First-principles data

DFT (r2SCAN) predicts that an O atom (neighbours Zn at 1.83 Å (which has 3 O), Zn at 1.86 Å (4 O), Zn at 1.91 Å (4 O); 2.89 Å from the defect) at an O vacancy (charge +2; the missing O was bonded to 1 In, 1 Ga and 1 Zn; nearest metals Zn at 2.2 Å, Ga at 3.0 Å, Zn at 3.4 Å, In at 3.4 Å and Zn at 3.4 Å) in low-density a-InGaZnO₄ (ρ = 5.24 g/cm³) (remark: such values missed their lab check; a learned potential made the glass; the structure isn't a minimum in HSE06; includes a lasting rearrangement of the glass) has a ¹⁷O quadrupole coupling C_Q (eQV_zz/h) of 4.51 MHz and a η (EFG) of 0.32. DFT (r2SCAN) gives vacancy-mediated migration of Ag in TiC (titanium carbide) [Fm3̄m] (C-site substitutional–vacancy pair, vacancy also on the C site) a q_Bader(Ag) at the transition state of -0.49 e, a transition-state silver magnetic moment of 0.0 μB, a saddle-point relaxation volume of 20.7 Å3, a shortest Ag-C interatomic distance at the saddle point of 2.27 Å and a shortest Ag-Ti interatomic distance at the saddle point of 2.41 Å. RPBE predicts that GaAs (gallium arsenide) [F4̄3m] (under uniaxial tension along [221], all other stress components relaxed) has a true tensile stress σ at ε = 15% of 9.71 GPa, a true tensile stress σ at ε = 15.8% of 9.74 GPa, a true tensile stress σ at ε = 17.5% of 9.59 GPa and a true tensile stress σ at ε = 20% of 8.60 GPa. HSE06+D3(BJ)//r2SCAN+rVV10 predicts that a 4-atom In cluster on a free monolayer of MoS2, with one top S in 16 missing (lowest form found, unreacted with the surface) (remark: the same calculation in r2SCAN+rVV10 missed its lab check; the flat form isn't level) has an E_bind per atom, free-atom reference (positive = stable) of 2.62 eV. hybrid DFT (HSE06) predicts that Ba on Al's site in α-Al2O3 [R-3c] (remark: a lower state may be missing; the host's gap may be too narrow; not checked against measurements) has a trap level Et − Ev (+2/+1) of 0.83 eV, a trap depth Ec − Et (+2/+1) of 7.28 eV, a trap level Et − Ev (+1/0) of 1.27 eV, a trap depth Ec − Et (+1/0) of 6.84 eV, a trap level Et − Ev (0/-1) of 1.73 eV and a trap depth Ec − Et (0/-1) of 6.38 eV. DFT (r2SCAN) predicts that diffusion of Si-site P via Si vacancies in MnP-type NiSi [Pnma] (path: the lowest for long-range travel) (remark: a rival form or path lies close; not checked against measurements) has a lowest principal value of the migration dipole tensor, P_saddle − ⟨P_ground⟩ with the ground state averaged over its orientations (positive when it dilates the lattice) of 2.2 eV, a middle eigenvalue of ΔP = P_saddle − ⟨P_ground state⟩, with ⟨ ⟩ the average over orientations (positive for lattice expansion) of 6.5 eV and a largest eigenvalue of ΔPij = Pij(saddle) − ⟨Pij(ground state)⟩ averaged over orientations (positive for lattice expansion) of 8.9 eV. DFT (PBEsol) gives Mo₅SiB₂ T2 phase (after r2SCAN structural relaxation) a ρ₀λ product along a (constant mean free path approximation) of 11.0 ×10⁻¹⁶ Ω m², a c-axis ρ₀λ figure of merit in the constant-mean-free-path approximation of 8.70 ×10⁻¹⁶ Ω m² and a ρ0λ from the directionally averaged conductivity in the constant-mean-free-path approximation of 10.1 ×10⁻¹⁶ Ω m². r2SCAN+rVV10 predicts that the reaction Ru(EtCp)(dmpd) → Ru(EtCp)* + dmpd* (Ru(EtCp)(dmpd) = (2,4-dimethylpentadienyl)(ethylcyclopentadienyl)ruthenium) on a-Ta₂O₅ slab with 4.7 surface OH per nm² (supercell area of 1.27 nm²) (remark: this method missed its lab check on barriers; a lower path may exist; one patch of a glass that a learned potential made; the slab has a lower form) has an activation energy from the adsorbed state of 2.88 eV and a saddle-point energy relative to the isolated reactants of 1.41 eV.